Relaxed structures from a DFT study of these cases:
- an O vacancy with added 2 F near the interface of SiO2 on the polar faces of GaN
- an O vacancy near the interface of SiO2 on the polar faces of GaN

They can include metastable forms and reference structures, such as a clean host or a free molecule. Learned potentials proposed many of the starting structures, and made any amorphous part.

A periodic cell (F2Ga79H6N75O72Si33), relaxed in r2SCAN:
267
Lattice="11.4786 0 0 -0.4415 11.4701 0 0.483 -0.349 25.1699" pbc="T T T"
H 4.129 2.72 0.004
N 8.518 7.237 0.521
N 5.394 7.915 0.602
N 2.252 8.889 0.576
N 4.586 11.04 0.571
N 9.358 4.183 0.698
N 6.223 4.903 0.702
N 3.131 5.773 0.727
N 0.093 6.507 0.715
N 0.995 3.482 0.847
N 10.714 9.595 0.849
N 7.721 10.355 0.835
N 1.9 0.495 0.871
N 10.326 1.197 0.913
N 7.193 1.915 0.858
N 4.121 2.696 1.018
Ga 4.055 9.29 1.209
Ga 6.735 0.098 1.345
Ga 11.109 4.761 1.342
Ga 8.012 5.453 1.251
Ga 1.827 7.11 1.319
Ga 10.277 7.773 1.305
Ga 7.181 8.538 1.294
Ga 3.737 0.846 1.368
Ga 8.973 2.428 1.428
Ga 2.752 3.985 1.44
Ga 4.938 6.181 1.377
Ga 1.025 10.133 1.363
Ga 0.571 1.719 1.518
Ga 5.892 3.188 1.492
Ga 9.452 10.9 1.499
N 8.043 5.503 3.238
N 4.094 9.297 3.221
N 6.739 0.12 3.318
N 3.68 0.875 3.347
N 11.133 4.731 3.313
N 4.963 6.243 3.308
N 1.874 7.046 3.292
N 10.244 7.788 3.276
N 7.169 8.531 3.251
N 1.006 10.088 3.324
N 0.576 1.685 3.436
N 8.94 2.437 3.38
N 5.871 3.195 3.413
N 2.755 3.976 3.375
N 9.405 10.849 3.421
Ga 0.101 6.521 3.93
Ga 8.492 7.266 3.932
Ga 5.403 8.037 3.925
Ga 2.339 8.822 3.939
Ga 1.907 0.386 3.987
Ga 10.278 1.174 4.027
Ga 7.18 1.896 3.997
Ga 4.084 2.676 3.99
Ga 0.985 3.483 4.002
Ga 9.363 4.242 3.952
Ga 6.305 4.994 3.976
Ga 3.194 5.767 3.963
Ga 10.733 9.554 3.972
Ga 7.619 10.315 3.954
Ga 4.544 11.062 3.959
N 1.89 0.384 5.937
N 7.166 1.909 5.937
N 4.074 2.69 5.946
N 0.988 3.464 5.935
N 9.361 4.243 5.907
N 6.297 4.998 5.923
N 3.222 5.758 5.905
N 0.114 6.518 5.896
N 8.494 7.274 5.897
N 5.42 8.039 5.896
N 2.344 8.827 5.904
N 10.738 9.557 5.92
N 7.625 10.316 5.916
N 4.542 11.081 5.925
N 10.277 1.162 5.973
Ga 8.929 2.451 6.536
Ga 11.136 4.727 6.54
Ga 1.898 7.035 6.511
Ga 10.258 7.788 6.545
Ga 9.402 10.818 6.549
Ga 6.75 0.123 6.566
Ga 3.651 0.89 6.556
Ga 0.586 1.673 6.573
Ga 5.852 3.211 6.554
Ga 2.745 3.988 6.559
Ga 8.045 5.505 6.591
Ga 4.978 6.264 6.577
Ga 7.179 8.543 6.571
Ga 4.108 9.303 6.575
Ga 1.01 10.08 6.583
N 1.925 7.036 8.439
N 6.761 0.131 8.525
N 3.642 0.895 8.51
N 0.601 1.663 8.53
N 8.916 2.449 8.465
N 5.841 3.222 8.504
N 2.714 4.002 8.502
N 11.134 4.707 8.484
N 4.986 6.264 8.541
N 10.256 7.79 8.498
N 7.193 8.549 8.538
N 4.126 9.306 8.55
N 9.427 10.806 8.498
N 8.028 5.502 8.557
N 1.012 10.085 8.56
Ga 10.262 1.168 9.02
Ga 0.155 6.514 9.007
Ga 7.161 1.941 9.133
Ga 4.047 2.721 9.068
Ga 9.366 4.214 9.137
Ga 2.333 8.786 9.143
Ga 4.543 11.123 9.127
Ga 1.904 0.391 9.228
Ga 0.972 3.453 9.193
Ga 6.261 4.977 9.246
Ga 3.211 5.764 9.184
Ga 8.507 7.276 9.204
Ga 5.457 8.019 9.212
Ga 10.741 9.537 9.209
Ga 7.669 10.334 9.171
N 10.229 1.178 10.898
N 0.225 6.516 10.873
N 3.985 2.754 10.952
N 7.125 1.95 11.081
N 9.354 4.201 11.076
N 3.227 5.759 11.109
N 2.374 8.789 11.089
N 7.738 10.36 11.117
N 4.534 11.145 11.112
N 0.899 3.425 11.218
N 8.508 7.262 11.182
N 5.484 8.045 11.235
N 1.927 0.401 11.286
N 6.215 4.951 11.262
N 10.787 9.481 11.25
Ga 4.126 9.335 11.486
Ga 11.104 4.838 11.611
Ga 6.799 0.154 11.701
Ga 3.746 1.041 11.738
Ga 0.431 1.567 11.709
Ga 8.92 2.41 11.673
Ga 5.72 3.114 11.729
Ga 10.348 7.59 11.675
Ga 9.535 10.902 11.683
Ga 2.718 3.993 11.801
Ga 8.016 5.443 11.782
Ga 1.895 6.993 11.793
Ga 7.271 8.612 11.89
Ga 1.095 10.027 11.907
Ga 4.912 6.263 11.972
O 10.634 6.04 13.064
O 10.963 0.323 13.191
O 4.9 2.05 13.208
H 2.734 3.936 13.326
H 1.694 6.928 13.304
O 6.655 -0.164 13.443
O 8.944 1.993 13.439
O 8.187 5.305 13.574
O 1.489 9.744 13.643
O 7.423 8.937 13.681
O 4.802 6.392 13.799
Si 9.831 0.929 14.26
Si 9.611 5.578 14.255
Si 7.083 10.354 14.401
Si 4.978 2.426 14.811
O 8.503 11.124 14.757
O 6.072 3.641 14.89
Si 2.395 9.5 14.936
O 3.562 10.644 14.927
O 10.153 4.248 14.973
O 3.165 8.077 14.964
Si 3.949 6.673 15.146
O 3.523 2.903 15.33
O 2.841 5.48 15.348
O 9.637 6.826 15.289
O 10.597 1.68 15.47
O 5.456 1.196 15.732
O 0.999 3.505 15.702
O 6.106 10.227 15.703
Si 10.909 3.204 15.943
Si 2.516 4.012 15.944
Si 4.747 11.078 15.955
O 7.394 5.827 16.055
Si 6.798 4.302 16.184
O 1.515 9.631 16.27
Si 8.534 6.941 16.453
O 4.818 6.774 16.556
O 7.924 3.278 16.718
O 8.167 8.513 16.653
O 10.457 9.894 16.806
O 5.654 4.432 17.33
O 10.372 3.346 17.483
O 2.677 4.077 17.53
Si 0.453 9.616 17.456
Si 8.99 9.663 17.464
O 4.222 10.813 17.461
O 8.065 10.978 17.666
Si 5.304 5.927 17.878
O 9.14 6.486 17.885
Si 8.844 3.195 18.061
O 0.486 8.169 18.208
O 0.847 10.807 18.496
O 6.634 6.422 18.722
O 8.599 1.811 18.841
Si 2.764 4.872 18.916
O 4.092 5.81 18.937
Si 4.84 -0.107 18.974
Si 7.976 0.327 18.98
O 9.363 9.21 18.983
O 6.383 0.353 19.11
O 8.39 4.362 19.102
O 1.477 5.83 19.122
Si 8.176 5.972 19.087
O 3.944 1.234 19.177
Si 1.009 7.333 19.497
Si 1.125 -0.111 20.017
O 2.878 3.69 19.996
O 3.979 10.165 20.001
O 2.285 8.116 20.093
O 1.592 1.426 20.21
Si 3.075 2.108 20.241
Si 9.395 10.119 20.333
O 8.072 11.043 20.321
O 10.618 11.167 20.434
O 8.665 6.605 20.491
O 11.287 7.176 20.593
Si 2.815 9.431 20.878
O 1.588 10.478 21.016
Si 9.849 7.393 21.277
O 9.504 8.967 21.448
O 3.888 2.087 21.628
O 5.455 0.098 22.384
O 3.198 8.949 22.367
Si 4.839 1.522 22.788
O 9.862 6.819 22.835
O 2.21 5.302 23.328
O 5.626 8.67 23.325
O 5.938 2.595 23.36
O 9.836 2.2 23.618
O 8.401 4.345 23.564
O 11.082 4.581 23.587
O 5.145 5.697 23.642
O 7.266 6.538 23.593
O 0.982 7.809 23.568
O 1.196 1.16 23.719
Ga 5.554 10.472 23.705
Si 2.352 8.63 23.773
O 8.378 8.67 23.799
O 9.907 10.696 23.81
O 7.264 11.117 23.778
Ga 6.627 4.218 23.919
Ga 0.643 6.036 23.883
F 3.536 7.25 23.945
O 1.819 10.194 23.911
O 3.787 1.034 23.984
F 3.8 3.688 24.043
Si 9.81 3.739 24.041
Si 8.729 7.129 23.951
Si 5.855 7.265 24.005
Ga 10.937 0.896 24.114
Si 3.571 5.292 24.12
Si 8.459 10.194 24.242
Si 2.394 0.271 24.277
H 7.671 1.555 25.001
H 1.495 3.056 24.995
H 11.186 9.321 24.996

A periodic cell (F2Ga79H6N75O72Si33, charge +1, net moment 1 μB), relaxed in r2SCAN:
267
Lattice="11.4786 0 0 -0.4415 11.4701 0 0.483 -0.349 25.1699" pbc="T T T"
N 2.278 8.867 0.394
N 8.475 7.242 0.51
N 3.201 5.702 0.609
N 4.607 11.134 0.596
N 9.37 4.217 0.693
N 6.238 4.915 0.702
N 0.113 6.5 0.686
N 5.427 8.056 0.666
N 10.704 9.595 0.839
N 7.73 10.388 0.845
N 1.894 0.484 0.863
N 10.315 1.215 0.913
N 7.203 1.956 0.893
N 0.971 3.478 0.913
N 4.118 2.713 0.991
Ga 8.005 5.466 1.249
Ga 1.887 7.057 1.189
Ga 4.058 9.373 1.19
Ga 4.961 6.219 1.296
Ga 10.27 7.764 1.255
Ga 7.216 8.583 1.332
Ga 1.023 10.108 1.323
Ga 6.765 0.142 1.385
Ga 3.726 0.884 1.368
Ga 8.981 2.464 1.434
Ga 2.751 3.982 1.435
Ga 11.108 4.772 1.359
Ga 0.557 1.711 1.534
Ga 5.883 3.217 1.499
Ga 9.457 10.92 1.503
N 8.05 5.517 3.242
N 1.902 7.054 3.203
N 10.252 7.793 3.244
N 4.086 9.333 3.196
N 6.75 0.141 3.344
N 3.678 0.899 3.343
N 11.137 4.747 3.324
N 4.971 6.273 3.257
N 7.189 8.556 3.277
N 1.021 10.083 3.282
N 0.58 1.686 3.448
N 8.951 2.458 3.389
N 5.869 3.214 3.421
N 2.763 3.989 3.373
N 9.415 10.864 3.425
Ga 3.212 5.786 3.923
Ga 0.126 6.541 3.887
Ga 8.506 7.277 3.928
Ga 5.406 8.059 3.892
Ga 2.347 8.819 3.906
Ga 10.74 9.557 3.945
Ga 1.913 0.386 3.974
Ga 10.281 1.187 4.034
Ga 7.187 1.923 4.001
Ga 4.087 2.694 3.992
Ga 0.992 3.493 3.992
Ga 9.367 4.263 3.958
Ga 6.303 5.022 3.955
Ga 7.633 10.335 3.971
Ga 4.545 11.089 3.955
N 1.896 0.388 5.927
N 7.172 1.926 5.94
N 4.079 2.701 5.948
N 0.996 3.473 5.932
N 9.368 4.256 5.913
N 6.3 5.016 5.911
N 3.228 5.773 5.882
N 0.13 6.533 5.87
N 8.504 7.286 5.894
N 5.423 8.055 5.875
N 2.35 8.833 5.88
N 10.747 9.567 5.9
N 7.634 10.332 5.926
N 4.547 11.095 5.92
N 10.282 1.173 5.979
Ga 8.936 2.463 6.537
Ga 5.859 3.228 6.546
Ga 2.753 4.002 6.542
Ga 11.146 4.744 6.521
Ga 1.906 7.047 6.49
Ga 10.269 7.8 6.526
Ga 9.412 10.827 6.545
Ga 6.755 0.138 6.564
Ga 3.654 0.899 6.551
Ga 0.594 1.679 6.564
Ga 8.049 5.52 6.582
Ga 4.982 6.282 6.557
Ga 7.184 8.555 6.558
Ga 4.113 9.316 6.558
Ga 1.016 10.086 6.567
N 1.93 7.046 8.432
N 6.767 0.139 8.522
N 3.646 0.902 8.505
N 0.608 1.67 8.524
N 8.921 2.455 8.465
N 5.847 3.229 8.496
N 2.721 4.011 8.496
N 11.143 4.718 8.476
N 8.032 5.51 8.55
N 4.988 6.272 8.533
N 10.263 7.798 8.486
N 7.196 8.557 8.528
N 4.131 9.315 8.538
N 1.018 10.093 8.549
N 9.435 10.811 8.495
Ga 10.268 1.174 9.015
Ga 0.154 6.524 8.985
Ga 7.165 1.947 9.13
Ga 4.057 2.725 9.055
Ga 9.37 4.22 9.126
Ga 2.341 8.804 9.126
Ga 4.55 11.131 9.122
Ga 1.911 0.398 9.226
Ga 0.977 3.457 9.18
Ga 6.267 4.981 9.234
Ga 3.215 5.771 9.155
Ga 8.51 7.285 9.191
Ga 5.463 8.029 9.202
Ga 10.747 9.546 9.201
Ga 7.674 10.341 9.166
N 10.235 1.183 10.892
N 3.993 2.755 10.942
N 0.23 6.523 10.862
N 7.128 1.952 11.079
N 9.364 4.204 11.065
N 3.234 5.759 11.107
N 2.38 8.802 11.085
N 7.742 10.363 11.115
N 4.538 11.148 11.104
N 0.907 3.429 11.215
N 6.221 4.949 11.245
N 8.513 7.267 11.17
N 5.488 8.046 11.224
N 10.792 9.485 11.242
N 1.933 0.407 11.286
Ga 4.139 9.343 11.487
Ga 11.107 4.838 11.607
Ga 6.803 0.157 11.706
Ga 3.755 1.042 11.745
Ga 0.432 1.565 11.712
Ga 8.924 2.412 11.668
Ga 5.728 3.113 11.728
Ga 1.902 7.012 11.721
Ga 10.345 7.602 11.669
Ga 9.536 10.906 11.679
Ga 2.726 3.984 11.772
Ga 8.022 5.446 11.762
Ga 7.275 8.615 11.888
Ga 1.091 10.04 11.912
Ga 4.938 6.264 11.958
O 10.657 6.046 13.057
O 10.96 0.319 13.185
O 4.884 2.022 13.197
H 2.762 3.939 13.305
H 1.714 6.913 13.261
O 8.928 1.973 13.427
O 6.19 11.282 13.441
O 8.199 5.301 13.547
O 1.46 9.737 13.65
O 7.399 8.919 13.682
O 4.825 6.343 13.779
Si 9.616 5.571 14.24
Si 9.816 0.914 14.254
Si 7.066 10.338 14.406
O 8.493 11.103 14.739
Si 4.961 2.398 14.806
O 3.152 8.038 14.845
O 6.061 3.609 14.862
O 10.15 4.232 14.943
Si 2.379 9.463 14.931
O 3.541 10.606 14.961
Si 3.937 6.642 15.098
O 3.504 2.892 15.304
O 2.808 5.458 15.261
O 9.633 6.816 15.272
O 10.573 1.664 15.467
O 5.414 1.171 15.742
O 0.981 3.477 15.672
O 6.095 10.218 15.713
Si 10.89 3.19 15.931
Si 2.49 4.002 15.908
O 7.372 5.822 16.013
Si 4.727 11.05 15.986
Si 6.781 4.294 16.152
O 1.527 9.504 16.286
Si 8.518 6.929 16.429
O 4.768 6.759 16.521
O 8.173 8.505 16.634
O 7.908 3.275 16.69
O 10.489 9.847 16.837
O 5.624 4.426 17.286
O 10.35 3.344 17.466
O 2.645 4.122 17.486
Si 0.48 9.556 17.49
Si 9.007 9.632 17.469
O 4.216 10.766 17.495
O 8.102 10.961 17.661
Si 5.273 5.917 17.845
O 9.117 6.458 17.856
Si 8.818 3.188 18.04
O 0.503 8.136 18.288
O 0.912 10.76 18.503
O 6.606 6.42 18.669
O 8.571 1.802 18.816
Si 2.752 4.858 18.903
O 4.07 5.808 18.912
Si 4.867 -0.199 19.024
Si 7.999 0.301 18.974
O 9.35 9.167 18.99
O 6.407 0.265 19.12
O 8.351 4.349 19.08
Si 8.138 5.959 19.053
O 1.459 5.785 19.183
O 3.976 1.138 19.268
Si 0.99 7.28 19.578
O 2.898 3.637 19.931
Si 1.17 -0.16 20.023
O 4.023 10.049 20.045
O 1.602 1.388 20.223
O 2.265 8.039 20.219
Si 3.082 2.074 20.252
Si 9.409 10.083 20.334
O 8.124 11.054 20.321
O 10.671 11.084 20.437
O 8.608 6.601 20.454
O 11.242 7.116 20.644
Si 2.84 9.365 20.94
O 1.655 10.461 21.038
Si 9.78 7.357 21.281
O 9.476 8.939 21.459
O 3.855 2.144 21.669
O 5.519 0.16 22.283
O 3.167 8.92 22.489
Si 4.803 1.507 22.782
O 9.703 6.765 22.82
O 5.065 4.876 23.299
O 2.382 5.611 23.292
O 5.784 9.033 23.343
O 9.796 2.252 23.615
O 5.906 2.409 23.561
O 8.393 4.448 23.603
O 11.119 4.587 23.552
O 7.037 6.632 23.636
O 0.883 7.817 23.557
O 7.813 -0.188 23.828
O 1.165 1.278 23.771
F 4.38 7.088 23.842
O 8.369 8.687 23.828
Si 2.157 8.757 23.769
O 9.94 10.702 23.818
Ga 5.622 10.762 23.775
O 3.779 0.854 23.921
Ga 6.609 4.139 23.904
Ga 0.704 6.014 23.865
Si 8.591 7.104 23.94
O 1.545 10.256 23.87
Si 9.812 3.794 24.034
Si 3.633 4.956 23.994
Ga 10.894 0.937 24.105
F 3.194 3.392 24.088
Si 5.851 7.663 24.078
Si 8.477 10.223 24.246
Si 2.315 0.302 24.275
H 7.683 1.573 25.037
H 11.139 9.354 24.99
H 4.663 2.384 25.145
H 1.471 3.033 25.065

A periodic cell (F2Ga79H6N75O72Si33, charge +2), relaxed in r2SCAN:
267
Lattice="11.4786 0 0 -0.4415 11.4701 0 0.483 -0.349 25.1699" pbc="T T T"
N 2.277 8.868 0.392
N 8.473 7.241 0.508
N 3.2 5.703 0.606
N 4.605 11.134 0.594
N 9.368 4.217 0.694
N 6.236 4.917 0.701
N 0.111 6.501 0.682
N 5.426 8.057 0.663
N 10.702 9.596 0.837
N 7.728 10.388 0.845
N 1.893 0.486 0.862
N 10.313 1.215 0.911
N 7.201 1.956 0.891
N 0.969 3.48 0.912
N 4.117 2.713 0.99
Ga 8.003 5.468 1.242
Ga 1.884 7.059 1.179
Ga 10.268 7.764 1.247
Ga 4.055 9.373 1.181
Ga 4.959 6.222 1.289
Ga 7.214 8.582 1.324
Ga 1.022 10.109 1.314
Ga 6.763 0.142 1.378
Ga 3.724 0.884 1.361
Ga 8.979 2.465 1.427
Ga 2.749 3.984 1.429
Ga 11.106 4.775 1.351
Ga 0.555 1.712 1.527
Ga 5.881 3.219 1.494
Ga 9.455 10.921 1.497
N 8.049 5.516 3.241
N 1.901 7.053 3.2
N 10.252 7.793 3.241
N 4.085 9.332 3.193
N 6.749 0.139 3.341
N 3.677 0.898 3.341
N 11.137 4.746 3.321
N 4.971 6.272 3.256
N 7.188 8.554 3.275
N 1.02 10.083 3.279
N 0.579 1.685 3.446
N 8.95 2.457 3.386
N 5.868 3.213 3.419
N 2.763 3.989 3.37
N 9.414 10.863 3.423
Ga 3.211 5.785 3.921
Ga 0.127 6.54 3.883
Ga 8.507 7.275 3.925
Ga 5.406 8.058 3.89
Ga 2.347 8.818 3.902
Ga 10.741 9.555 3.941
Ga 1.913 0.383 3.971
Ga 10.281 1.185 4.03
Ga 7.187 1.92 3.998
Ga 4.086 2.691 3.989
Ga 0.992 3.492 3.99
Ga 9.368 4.261 3.954
Ga 6.302 5.02 3.952
Ga 7.633 10.332 3.966
Ga 4.544 11.086 3.952
N 1.895 0.388 5.925
N 7.171 1.926 5.938
N 4.077 2.701 5.946
N 0.995 3.473 5.929
N 9.367 4.257 5.91
N 6.299 5.015 5.91
N 3.228 5.773 5.881
N 0.129 6.534 5.867
N 8.504 7.286 5.892
N 5.423 8.055 5.874
N 2.349 8.833 5.876
N 10.747 9.567 5.898
N 7.633 10.331 5.923
N 4.545 11.094 5.918
N 10.282 1.173 5.977
Ga 8.934 2.464 6.536
Ga 5.856 3.229 6.546
Ga 2.751 4.004 6.545
Ga 11.144 4.746 6.522
Ga 1.904 7.05 6.491
Ga 10.268 7.801 6.526
Ga 9.41 10.828 6.545
Ga 6.752 0.138 6.565
Ga 3.652 0.9 6.552
Ga 0.593 1.681 6.565
Ga 8.046 5.521 6.582
Ga 4.979 6.284 6.56
Ga 7.181 8.555 6.559
Ga 4.11 9.317 6.559
Ga 1.015 10.087 6.57
N 1.933 7.043 8.43
N 6.766 0.136 8.521
N 3.646 0.9 8.505
N 0.609 1.669 8.523
N 8.921 2.454 8.463
N 5.846 3.227 8.495
N 2.72 4.009 8.496
N 11.143 4.716 8.474
N 8.031 5.508 8.548
N 4.989 6.27 8.532
N 10.265 7.797 8.483
N 7.197 8.555 8.527
N 4.131 9.312 8.537
N 1.02 10.09 8.55
N 9.436 10.809 8.494
Ga 10.271 1.171 9.018
Ga 0.159 6.522 8.992
Ga 7.166 1.944 9.133
Ga 4.057 2.722 9.062
Ga 9.373 4.217 9.129
Ga 2.343 8.798 9.136
Ga 4.549 11.127 9.128
Ga 1.912 0.395 9.233
Ga 0.978 3.454 9.189
Ga 6.267 4.977 9.239
Ga 3.216 5.769 9.166
Ga 8.514 7.283 9.194
Ga 5.464 8.026 9.208
Ga 10.75 9.541 9.208
Ga 7.676 10.337 9.169
N 10.234 1.183 10.892
N 3.992 2.755 10.946
N 0.235 6.522 10.863
N 7.128 1.95 11.079
N 9.365 4.203 11.065
N 3.237 5.755 11.105
N 2.382 8.794 11.088
N 7.743 10.36 11.116
N 4.537 11.147 11.105
N 0.904 3.428 11.218
N 6.222 4.946 11.245
N 8.514 7.265 11.167
N 5.488 8.045 11.224
N 10.793 9.482 11.243
N 1.933 0.406 11.286
Ga 4.137 9.342 11.501
Ga 11.108 4.842 11.615
Ga 6.8 0.157 11.711
Ga 0.429 1.562 11.725
Ga 8.922 2.413 11.674
Ga 5.724 3.111 11.74
Ga 10.347 7.596 11.683
Ga 9.535 10.906 11.688
Ga 3.754 1.042 11.757
Ga 2.724 3.987 11.783
Ga 8.019 5.449 11.768
Ga 1.901 7.008 11.754
Ga 7.272 8.612 11.893
Ga 1.092 10.038 11.918
Ga 4.933 6.264 11.965
O 10.642 6.056 13.052
O 10.963 0.325 13.182
O 4.89 2.018 13.198
H 2.755 3.93 13.314
H 1.713 6.892 13.28
O 8.923 1.965 13.426
O 6.191 11.261 13.438
O 8.196 5.295 13.548
O 1.471 9.745 13.65
O 7.404 8.911 13.683
O 4.832 6.351 13.781
Si 9.614 5.572 14.246
Si 9.818 0.914 14.26
Si 7.071 10.329 14.415
O 8.499 11.097 14.731
Si 4.966 2.398 14.813
O 3.158 8.041 14.847
O 6.064 3.611 14.86
O 10.16 4.229 14.927
Si 2.385 9.466 14.937
O 3.549 10.608 14.961
Si 3.942 6.645 15.102
O 3.506 2.887 15.304
O 2.82 5.454 15.258
O 9.633 6.816 15.275
O 10.576 1.667 15.466
O 5.426 1.169 15.74
O 0.985 3.478 15.667
O 6.099 10.215 15.717
Si 10.895 3.193 15.929
Si 2.494 4 15.909
O 7.375 5.824 16.011
Si 4.732 11.049 15.992
Si 6.783 4.296 16.153
O 1.528 9.511 16.286
Si 8.518 6.931 16.434
O 4.773 6.763 16.522
O 8.175 8.508 16.633
O 7.911 3.277 16.688
O 10.49 9.849 16.835
O 5.623 4.428 17.283
O 10.352 3.353 17.46
O 2.646 4.127 17.486
Si 0.479 9.558 17.491
Si 9.009 9.633 17.472
O 4.218 10.768 17.498
O 8.103 10.961 17.661
Si 5.276 5.918 17.848
O 9.118 6.461 17.86
Si 8.822 3.19 18.039
O 0.504 8.137 18.285
O 0.91 10.76 18.506
O 6.608 6.42 18.67
O 8.58 1.804 18.812
Si 2.752 4.863 18.904
O 4.07 5.812 18.912
Si 4.872 -0.193 19.026
Si 8.002 0.305 18.974
O 9.355 9.168 18.992
O 6.41 0.273 19.12
O 8.352 4.349 19.079
Si 8.14 5.958 19.056
O 1.459 5.788 19.185
O 3.977 1.14 19.271
Si 0.991 7.284 19.576
O 2.898 3.64 19.93
Si 1.169 -0.157 20.025
O 4.03 10.055 20.05
O 1.598 1.392 20.221
Si 3.078 2.076 20.247
O 2.266 8.045 20.218
Si 9.409 10.085 20.336
O 8.125 11.058 20.322
O 10.673 11.082 20.448
O 8.61 6.599 20.458
O 11.245 7.124 20.646
Si 2.842 9.37 20.935
O 1.662 10.47 21.041
Si 9.782 7.361 21.277
O 9.469 8.94 21.463
O 3.846 2.147 21.67
O 5.528 0.173 22.28
O 3.167 8.924 22.488
Si 4.798 1.514 22.777
O 9.709 6.767 22.821
O 5.061 4.872 23.294
O 2.378 5.615 23.291
O 5.778 9.034 23.34
O 9.785 2.249 23.623
O 5.9 2.417 23.561
O 8.395 4.456 23.606
O 11.122 4.579 23.556
O 7.034 6.628 23.634
O 0.878 7.82 23.559
O 7.809 -0.187 23.834
O 1.164 1.283 23.775
F 4.38 7.083 23.839
O 8.358 8.683 23.832
Si 2.153 8.759 23.76
O 9.939 10.698 23.822
Ga 5.619 10.762 23.768
O 3.781 0.85 23.919
Ga 6.611 4.146 23.895
Ga 0.696 6.017 23.851
Si 8.59 7.1 23.934
O 1.539 10.256 23.874
Si 9.811 3.793 24.031
Si 3.627 4.957 23.988
Ga 10.892 0.935 24.094
F 3.191 3.393 24.09
Si 5.85 7.662 24.071
Si 8.475 10.221 24.242
Si 2.313 0.304 24.27
H 7.683 1.573 25.035
H 11.138 9.354 24.988
H 4.662 2.386 25.143
H 1.467 3.035 25.063
